monoclinic tungsten chromium boride W2Cr3B4 (P2_1/c, #14) by r2SCAN → calculated band gap with SOC 0.00 eV
monoclinic Ge2La6STe3 (C2/m, #12) by HSE06 → calculated band gap with SOC 0.00 eV